Calculated properties

## bare Pd(111) surface, O atom (bonded to Ru) of intact adsorbed RuO4, adsorbed at an areal density of 0.95/nm²
r2SCAN ΔSCF on r2SCAN+rVV10 geometries results
remark: not checked against measurements; a charge-transfer final state, so the main line may lie higher
O 1s BE shift (after adding the work function of the surface without adsorbates, reference: O attached to Ru in RuO₄ vapor): -5.13 eV
electronic relaxation part of the work-function-corrected oxygen 1s XPS shift vs. O attached to Ru in RuO₄ vapour (Φ of the adsorbate-free surface added): -3.67 eV

## pristine bixbyite-type In₂O₃(111), O atom (bonded to H and C, and to In of the surface; donating an H bond to O) of intact adsorbed hexafluoroacetylacetone (enol), adsorbed at an areal density of 0.56/nm²
HSE06 ΔSCF on r2SCAN+rVV10 geometries results
remark: not checked against measurements
ΔEB(O 1s) relative to O bonded to H and C in the free Hhfac molecule: -2.38 eV

## hexagonal lanthanum oxide, complex of lanthanum-site germanium and oxygen-site fluorine, charge +2, on the O site with 6 La at 2.73 Å, atom: O with 1 Ge at 1.78 Å and 3 La at 2.59 to 2.87 Å, 1.8 Å from the defect
r2SCAN ΔSCF results
remark: such values missed their lab check
O 1s core-level shift relative to the same site in the perfect crystal: 1.41 eV
O 1s core-level shift with respect to the site-averaged pristine bulk value: 1.54 eV
O 1s BE shift due to initial-state effects, relative to the same lattice site in the pristine bulk: 1.16 eV
final-state term of the O 1s CLS (referenced to the equivalent site in the defect-free bulk): 0.25 eV

## monoclinic HfO2(010) between TiN(001) electrodes, O atom (bonded to 2 Hf at 2.00 to 2.09 Å and 1 Ti at 2.02 Å; 2.7 Å from the defect's centre; 2.0 Å into the monoclinic HfO2(010) from the electrode's outer plane) at an O vacancy (2.2 Å into the monoclinic HfO2(010) from the electrode's outer plane) in a stack
LAK ΔSCF on r2SCAN geometries results
remark: atoms' shifts narrowly missed their lab check; one small model of the interface; the stack has a lower, rebuilt form; the shift's zero is unsure by a few tenths of an eV
O 1s XPS chemical shift relative to the average binding energy 3–5.5 Å from the metal electrode in defect-free monoclinic HfO₂(010): -0.67 eV

## SiO2 on Si(001) (model 4), O atom (bonded to 2 Si at 1.61 to 1.62 Å with an angle of 138°; 2.0 Å from the defect's centre; 3.5 Å into the amorphous SiO2 from the interface) at a Si dangling bond (backed by three O) with added F (charge 0; 2.6 Å into the amorphous SiO2 from the interface) in a stack
r2SCAN ΔSCF on HSE06 geometries results
remark: atoms' shifts narrowly missed their lab check; one small model of the interface
EB − ⟨EB⟩ for O 1s (average taken inside the amorphous SiO₂ without the defect): -0.05 eV

## amorphous oxide of In and Zn in the atomic ratio 5:1, O atom (neighbours In at 2.03 Å (which has 6 O), In at 2.03 Å (6 O), In at 2.10 Å (6 O); 3.63 Å from the defect) at an O vacancy holding one H (charge -1; as H on metal; the missing O was bonded to 3 In; nearest metals In at 1.8 Å, In at 2.1 Å, In at 2.4 Å, In at 3.4 Å and In at 3.6 Å)
r2SCAN ΔSCF results
remark: not checked against measurements; a learned potential made the glass; it may ionize in a larger cell; metals trap two of the electrons, and in HSE06 such forms are almost never as stable as charge +1; without the cell's charged background, about 0.2 eV higher per unit of positive charge
ΔEB(O 1s) with respect to the pristine-film O average: -0.42 eV

## amorphous HfO₂ with 6.7 F atoms/nm², O atom (bonded to H and C, and to Hf of the surface; donating an H bond to O) of intact adsorbed hexafluoroacetylacetone (enol), adsorbed at an areal density of 0.84/nm²
PBEsol ΔSCF on r2SCAN+rVV10 geometries results
remark: not checked against measurements; one small patch, and a learned potential made the glass; the surface is metastable, as it has a lower form; a bond of the surface opens
ΔEB(O 1s) relative to O bonded to H and C in the free Hhfac molecule: -0.84 eV

## amorphous In-Ga-Zn oxide (In:Ga:Zn = 5:1:6), O atom (neighbours Zn at 1.99 Å (which has 4 O), Zn at 1.99 Å (3 O), Zn at 2.01 Å (4 O), In at 2.29 Å (6 O); 2.37 Å from the defect) at an O vacancy holding two H (charge 0; as two H on metals; the missing O was bonded to 4 Zn; nearest metals Zn at 1.9 Å, Zn at 1.9 Å, Zn at 1.9 Å, Zn at 2.2 Å and Ga at 3.5 Å)
HSE06 ΔSCF on r2SCAN geometries results
remark: not checked against measurements; a learned potential made the glass
ΔEB(O 1s) with respect to the pristine-film O average: 0.40 eV

## a-InGaZnO₄ cooled at a rate of 270 × 10¹² K/s, O atom (of a hydroxyl; neighbours Ga at 1.85 Å (which has 4 O), Zn at 2.00 Å (4 O); H at 0.974 Å; 0.97 Å from the defect) at interstitial H (charge +1; as a hydroxyl; nearest metals Ga at 2.4 Å, Zn at 2.5 Å, Ga at 3.2 Å, Ga at 3.3 Å and In at 3.4 Å)
HSE06 ΔSCF on r2SCAN geometries results
remark: a learned potential made the glass; without the cell's charged background, about 0.2 eV higher per unit of positive charge
ΔEB(O 1s) with respect to the pristine-film O average: 2.12 eV

## hydroxyl-covered (0001) face of alpha-Al₂O₃ bearing 15.3 bridged OH groups per square nanometre, O atom (in Cl2OV; bonded to V; accepting an H bond from O) of the adsorbed product of the step O-H* + VOCl3 → O-VOCl2* + HCl, adsorbed at an areal density of 0.73/nm²
r2SCAN ΔSCF on r2SCAN+rVV10 geometries results
remark: not checked against measurements; the product may have lower forms; less sure, as electrons probably drifted into a level that the hole pulls down
chemical shift ΔEb of the oxygen 1s binding energy relative to oxygen bonded to vanadium in VOCl₃ vapour: -3.51 eV
O 1s core-level shift minus its initial-state part, relative to O bonded to V in gas-phase VOCl₃: -1.24 eV

## amorphous In-Ga-Zn oxide (In:Ga:Zn = 1:4:1), O atom (neighbours Ga at 1.92 Å (which has 6 O), Ga at 2.04 Å (5 O), In at 2.12 Å (6 O), In at 2.28 Å (6 O)), defect-free, quenched sample 8
LAK ΔSCF on r2SCAN geometries results
remark: not checked against measurements; a learned potential made the glass
ΔEB(O 1s) with respect to the pristine-film O average: -0.31 eV

## amorphous oxide of In and Zn in the atomic ratio 2:1, O atom (neighbours In at 2.00 Å (which has 4 O), In at 2.12 Å (6 O), In at 2.16 Å (6 O); 2.0 Å from the defect) at an O vacancy (charge +2; the missing O was bonded to 3 In and 1 Zn; nearest metals In at 2.0 Å, Zn at 2.4 Å, In at 2.5 Å, In at 2.6 Å and Zn at 3.2 Å)
r2SCAN ΔSCF results
remark: not checked against measurements; a learned potential made the glass; without the cell's charged background, about 0.2 eV higher per unit of positive charge
ΔEB(O 1s) with respect to the pristine-film O average: 0.23 eV

## amorphous ZrO2 between TiN(001) electrodes with 5.2 more O per nm², added O atom (bonded to 5 Ti at 2.00 to 2.31 Å; in the electrode's outer plane) at O on N's site (in the electrode's outer plane) in a stack
PBEsol ΔSCF on r2SCAN geometries results
remark: atoms' shifts narrowly missed their lab check; one small model of the interface; the shift's zero is unsure by a few tenths of an eV
O 1s core-level shift (CLS) referenced to the average binding energy 3 to 5.5 Å from the metal in amorphous ZrO₂ with the defect absent: 0.40 eV
initial-state contribution to the O 1s core-level shift relative to the average line 3 to 5.5 Å from the metal in defect-free amorphous ZrO₂: 1.06 eV
final-state contribution to the O 1s core-level shift relative to the average line 3 to 5.5 Å from the metal in defect-free amorphous ZrO₂: -0.66 eV

## HfO₂/SiO₂/Si₀.₇₅Ge₀.₂₅(001) (channel strained to Si), added O atom (bonded to 1 Si at 1.59 Å and 1 Ge at 1.87 Å with an angle of 123°; 0.3 Å into the Si0.75Ge0.25 from the Si0.75Ge0.25/SiO2 interface at the channel's upper face) at a Si dangling bond (backed by one Ge, one O and one Si) with added O (charge +1; 0.2 Å into the Si0.75Ge0.25 from the Si0.75Ge0.25/SiO2 interface at the channel's upper face) in a stack
r2SCAN ΔSCF on HSE06 geometries results
remark: atoms' shifts narrowly missed their lab check; one small model of the interface; the alloy is an ordered stand-in; the defect has rebonded away from its first site; includes this model's interface dipole
O 1s core-level shift relative to the mean binding energy inside the defect-free amorphous SiO₂ on the channel's upper face: -1.27 eV

## amorphous SiO2 on amorphous InGaZnO4 (model 2), O atom (bonded to 2 Si at 1.61 to 1.65 Å with an angle of 142°; 2.7 Å from the defect's centre; 1.0 Å into the amorphous SiO2 from the interface) at an O vacancy with added N (charge 0; spin moment 1 μB; 1.8 Å into the amorphous SiO2 from the interface) in a stack
HSE06 ΔSCF results
remark: atoms' shifts narrowly missed their lab check; one small model of the interface; the mean of any spin-split line
O 1s core-level shift relative to the same atom in the defect-free structure: -0.01 eV

## monoclinic-phase (001) HfO₂ on top of a-SiO₂, O atom (bonded to 1 Si at 1.59 Å and 1 Hf at 1.96 Å with an angle of 154°; 3.2 Å from the defect's centre; 1.5 Å into the amorphous SiO2 from the interface) at an O vacancy with added 2 H (charge 0; 1.2 Å into the monoclinic HfO2 from the interface) in a stack
PBEsol ΔSCF on HSE06 geometries results
remark: atoms' shifts narrowly missed their lab check; one small model of the interface
O 1s core-level shift relative to the same atom in the defect-free structure: 0.10 eV
initial-state component of the O 1s CLS vs. the same atom in the defect-free cell: 0.16 eV
O 1s chemical shift due to final-state effects, relative to the same atom in the defect-free system: -0.06 eV

## cubic yttrium oxide, complex of a missing yttrium atom and oxygen-site nitrogen, charge +2, on the Y site with 6 O at 2.25 to 2.33 Å, atom: O with 1 N at 1.27 Å and 3 Y at 2.53 to 2.83 Å, 1.3 Å from the defect
r2SCAN ΔSCF results
remark: such values missed their lab check; less sure, as charge may have moved towards the hole
O 1s core-level binding energy shift from the defect-free crystal: 4.55 eV
final-state contribution to the O 1s core-level shift relative to the perfect crystal: -0.06 eV

## amorphous multicomponent oxide with In, Ga and Zn cations in a mole ratio of 1:1:4, O atom (neighbours Ga at 1.85 Å (which has 4 O), Zn at 1.91 Å (4 O), In at 2.11 Å (5 O)), defect-free, melt-quenched sample 5
LAK ΔSCF on r2SCAN geometries results
remark: not checked against measurements; a learned potential made the glass
ΔEB(O 1s) with respect to the pristine-film O average: -0.41 eV

## amorphous Al₂O₃ capped with amorphous HfO₂, O atom (bonded to 3 Al at 1.79 to 1.91 Å; 2.5 Å from the defect's centre; 2.8 Å into the amorphous Al2O3 from the interface) at an O vacancy (charge 0; 3.1 Å into the amorphous Al2O3 from the interface) in a stack
PBEsol ΔSCF on HSE06 geometries results
remark: atoms' shifts narrowly missed their lab check; one small model of the interface
O 1s core-level shift relative to the same atom in the defect-free structure: 0.06 eV
initial-state component of the O 1s CLS vs. the same atom in the defect-free cell: 0.23 eV
O 1s chemical shift due to final-state effects, relative to the same atom in the defect-free system: -0.17 eV

## amorphous InGaZn₄O₇ capped with amorphous Al₂O₃, O atom (bonded to 1 Ga at 1.86 Å and 3 Zn at 2.00 to 2.11 Å; 3.3 Å from the defect's centre; 4.2 Å into the amorphous InGaZn4O7 from the interface) at an O vacancy (charge +2; 1.0 Å into the amorphous InGaZn4O7 from the interface) in a stack
PBEsol ΔSCF on HSE06 geometries results
remark: atoms' shifts narrowly missed their lab check; one small model of the interface; includes a wider rearrangement of the stack
EB − ⟨EB⟩ for O 1s (average taken inside the amorphous InGaZn₄O₇ without the defect): 0.52 eV
initial-state contribution to the O 1s core-level shift relative to the mean line position inside defect-free amorphous InGaZn₄O₇: 0.32 eV
ΔBE(O 1s), final-state component, w.r.t. avg. BE inside defect-free a-InGaZn₄O₇: 0.20 eV

## amorphous In-Zn oxide (In:Zn = 1:1), O atom (of a hydroxyl; neighbours Zn at 2.01 Å (which has 4 O), Zn at 2.07 Å (5 O), In at 2.48 Å (5 O); H at 0.978 Å; 0.98 Å from the defect) at interstitial H (charge -1; as a hydroxyl; nearest metals Zn at 2.4 Å, Zn at 2.5 Å, Zn at 2.8 Å, Zn at 2.8 Å and Zn at 2.8 Å)
HSE06 ΔSCF on r2SCAN geometries results
remark: a learned potential made the glass; it may ionize in a larger cell; metals trap two of the electrons, and in HSE06 such forms are almost never as stable as charge +1; without the cell's charged background, about 0.2 eV higher per unit of positive charge
ΔEB(O 1s) with respect to the pristine-film O average: 1.01 eV

## rutile (titanium dioxide), titanium-site rhenium, charge +3, atom: O with 1 Re at 1.86 Å and 2 Ti at 2.10 to 2.12 Å, 1.9 Å from the defect
PBEsol ΔSCF on r2SCAN geometries results
remark: such values missed their lab check
O 1s core-level binding energy shift from the defect-free crystal: 0.61 eV

## Al₂O₃ on (0001) 4H-SiC, O atom (bonded to 3 Al at 1.77 to 1.86 Å; 3.1 Å from the defect's centre; 3.0 Å into the amorphous Al2O3 from the interface at the Si face (0001) of 4H-SiC) at an O vacancy (charge +2; 2.9 Å into the amorphous Al2O3 from the interface at the Si face (0001) of 4H-SiC) in a stack
PBEsol ΔSCF on HSE06 geometries results
remark: atoms' shifts narrowly missed their lab check; one small model of the interface; includes a wider rearrangement of the stack; atoms move off their sites
O 1s core-level shift relative to the same atom in the defect-free structure: 1.92 eV
initial-state component of the O 1s CLS vs. the same atom in the defect-free cell: 1.63 eV
O 1s chemical shift due to final-state effects, relative to the same atom in the defect-free system: 0.29 eV

## amorphous SiO₂ capped with amorphous Al₂O₃, O atom (bonded to 4 Al at 1.82 to 1.99 Å; 4.8 Å from the defect's centre; 1.6 Å into the amorphous Al2O3 from the interface) at an O vacancy with added 2 F (charge 0; 1.8 Å into the amorphous Al2O3 from the interface) in a stack
PBEsol ΔSCF on HSE06 geometries results
remark: atoms' shifts narrowly missed their lab check; one small model of the interface; includes a wider rearrangement of the stack
O 1s core-level shift relative to the same atom in the defect-free structure: 0.45 eV
initial-state component of the O 1s CLS vs. the same atom in the defect-free cell: 0.33 eV
O 1s chemical shift due to final-state effects, relative to the same atom in the defect-free system: 0.12 eV

## amorphous In₃GaZn₂O₈ capped with amorphous HfO₂, O atom (bonded to 1 H at 0.97 Å and 2 Hf at 2.18 to 2.25 Å; bonded to the added H; 1.2 Å into the amorphous HfO2 from the interface) at an O vacancy with added H (charge +3; 0.3 Å into the amorphous HfO2 from the interface) in a stack
r2SCAN ΔSCF on HSE06 geometries results
remark: atoms' shifts narrowly missed their lab check; one small model of the interface; includes a wider rearrangement of the stack; atoms move off their sites; the passivant doesn't stay bonded at the defect
EB − ⟨EB⟩ for O 1s (average taken inside the amorphous HfO₂ without the defect): 1.82 eV

## amorphous In-Zn oxide (In:Zn = 1:3), O atom (neighbours Zn at 1.86 Å (which has 4 O), Zn at 1.91 Å (5 O), In at 2.04 Å (5 O); H at 2.17 Å; 2.16 Å from the defect) at an O vacancy with one H 2.5 Å away (charge -1; as H on metal; the missing O was bonded to 1 In and 3 Zn; the metals nearest to the vacant site are Zn at 1.5 Å, Zn at 1.7 Å, In at 2.1 Å, Zn at 2.1 Å and Zn at 3.1 Å)
r2SCAN ΔSCF results
remark: not checked against measurements; a learned potential made the glass; it may ionize in a larger cell; metals trap two of the electrons, and in HSE06 such forms are almost never as stable as charge +1; without the cell's charged background, about 0.2 eV higher per unit of positive charge
ΔEB(O 1s) with respect to the pristine-film O average: -0.70 eV

## TiN(100) (clean surface), O atom (in C4H10AlO; bonded to C and Al, and to Ti of the surface) of the adsorbed product of the step AlMe2(OiPr) → AlMe(OiPr)* + Me*, adsorbed at an areal density of 0.86/nm²
r2SCAN ΔSCF on r2SCAN+rVV10 geometries results
remark: not checked against measurements; the program warned about the relaxation's electronic state; the product may have lower forms; the hole is probably overscreened in this small cell
core-level O 1s binding-energy shift (relative to O bonded to C and Al in gaseous AlMe2(OiPr), after adding the adsorbate-free surface's work function): -1.57 eV
final-state (screening) part of the O 1s shift (relative to O bonded to C and Al in gaseous AlMe2(OiPr), after adding the adsorbate-free surface's work function): -2.01 eV

## amorphous oxide of In and Ga in the atomic ratio 1:1, O atom (of a hydroxyl; neighbours Ga at 2.10 Å (which has 5 O), In at 2.19 Å (6 O), In at 2.28 Å (6 O); H at 0.975 Å; 0.98 Å from the defect) at interstitial H (charge +1; as a hydroxyl; nearest metals In at 2.5 Å, Ga at 2.7 Å, In at 2.7 Å, In at 2.8 Å and Ga at 2.9 Å)
HSE06 ΔSCF on r2SCAN geometries results
remark: a learned potential made the glass; without the cell's charged background, about 0.2 eV higher per unit of positive charge
ΔEB(O 1s) with respect to the pristine-film O average: 1.30 eV

## SiO₂/4H-SiC structure (polar faces) after nitridation, O atom (bonded to 1 C at 1.42 Å and 1 Si at 1.62 Å with an angle of 138°; 3.0 Å from the defect's centre; 0.6 Å into the amorphous SiO2 from the interface at the C face (000-1) of 4H-SiC) at interstitial H (charge +1; 0.2 Å into the amorphous SiO2 from the interface at the C face (000-1) of 4H-SiC) in a stack
HSE06 ΔSCF results
remark: atoms' shifts narrowly missed their lab check; one small model of the interface
O 1s core-level shift relative to the same atom in the defect-free structure: 0.51 eV

## Al2O3 on As-terminated In0.5Ga0.5As(001), added O atom (bonded to 1 Ga at 1.82 Å and 1 In at 2.03 Å with an angle of 132°; 1.6 Å into the In0.5Ga0.5As from the interface) at an As dangling bond (backed by one As, one Ga and one In) with O in place of the As (charge -2; 1.6 Å into the In0.5Ga0.5As from the interface) in a stack
PBEsol ΔSCF on HSE06 geometries results
remark: atoms' shifts narrowly missed their lab check; one small model of the interface; the alloy is an ordered stand-in; includes a wider rearrangement of the stack; includes this model's interface dipole
EB − ⟨EB⟩ for O 1s (average taken inside the amorphous Al₂O₃ without the defect): -3.71 eV
initial-state contribution to the O 1s core-level shift relative to the mean line position inside defect-free amorphous Al₂O₃: -1.91 eV
ΔBE(O 1s), final-state component, w.r.t. avg. BE inside defect-free a-Al₂O₃: -1.80 eV

## amorphous InGa₃Zn₂O₈ capped with amorphous Al₂O₃, O atom (bonded to 1 Al at 1.84 Å and 2 Ga at 1.84 to 1.94 Å; 0.5 Å into the amorphous Al2O3 from the interface) in a stack
PBEsol ΔSCF on HSE06 geometries results
remark: atoms' shifts narrowly missed their lab check; one small model of the interface
oxygen 1s binding energy minus its average over the interior of the amorphous Al₂O₃ layer: 0.03 eV
O 1s XPS shift (initial-state part, referenced to the average peak position inside the amorphous Al₂O₃ film): 0.65 eV
O 1s binding-energy shift due to final-state effects (reference: average line inside the amorphous Al₂O₃ film): -0.62 eV

## amorphous Al₂O₃ on (2̄01) β-Ga₂O₃, O atom (bonded to 3 Al at 1.73 to 1.86 Å; 2.4 Å from the defect's centre; 2.7 Å into the amorphous Al2O3 from the interface) at an O vacancy (charge 0; 4.4 Å into the amorphous Al2O3 from the interface) in a stack
HSE06 ΔSCF results
remark: atoms' shifts narrowly missed their lab check; one small model of the interface; the glass has partly ordered
O 1s core-level shift relative to the same atom in the defect-free structure: -0.29 eV